DFT results

ωB97X-D3(BJ) predicts that the gas-phase ligand exchange Ti(N(CH3)2)3Cp + Al(CH3)3 → Ti(N(CH3)2)2(CH3)Cp + Al(N(CH3)2)(CH3)2 has a new Ti–C bond length in the first product of 2.12 Å, a first-product Mayer bond order for the newly created Ti–C bond of 1.16, a first product's Hirshfeld charge on titanium of 0.41 e, a newly formed Al–N bond distance in product 2 of 1.78 Å, a Mayer bond order of the second product's new aluminum–nitrogen bond of 1.14 and a Hirshfeld partial charge q(Al) in the second product of 0.57 e.